First-principles data

- Mn₃Co₄Si (space group Im3̄m, No. 229): DFT (r2SCAN) cell volume per atom 11 A^3/atom
- NbNiB₂(102) surface (space group Pnma, No. 62), spin polarisation off: DFT (r2SCAN) surface energy 3.2 J/m²
- Sc₅BSe₄ (space group C2/m, No. 12): DFT (r2SCAN) magnetization M 0.0 μ_B/atom
- YCoNi(110) surface (space group Imma, No. 74): DFT (r2SCAN) surface energy 1.6 J/m²
- B2 ScMg (space group Pm-3m), (100) surface: RPBE *OH adsorption energy ΔE from RPBE -2.16 eV
- MgMnF6 (space group R-3): r2SCAN+U bulk modulus K 32 GPa
- CrHf₁₅O₃₂(001) surface (space group Cm, No. 8): DFT (r2SCAN) surface energy 1.2 J/m²
- Li2CdSnS4 (space group Pmn21): G0W0 with spin-orbit coupling calculated energy gap 3.6 eV [lab value: band gap 3.26 eV (orthorhombic)]